tetragonal N₃Ta₄ (I4/mmm, No. 139), C bound to the N vacancy, most stable of the nonequivalent N vacancy sites
functional: RPBE on rescaled r2SCAN geometries
remark: not checked against measurements
base-10 logarithm of the number of vacancies per host atom needed to bind half of the carbon atoms at 100 °C: -8.9
base-10 logarithm of the number of vacancies per host atom needed to bind half of the carbon atoms at 400 °C: -5.2
base-10 logarithm of the number of vacancies per host atom needed to bind half of the carbon atoms at 800 °C: -3.6

orthorhombic RhSi (Pnma, No. 62), C bound to the Rh vacancy
functional: PBEsol on rescaled r2SCAN geometries
remark: not checked against measurements
base-10 logarithm of the number of vacancies per host atom needed to bind half of the carbon atoms at 100 °C: -24.4
base-10 logarithm of the number of vacancies per host atom needed to bind half of the carbon atoms at 400 °C: -13.7
base-10 logarithm of the number of vacancies per host atom needed to bind half of the carbon atoms at 800 °C: -8.6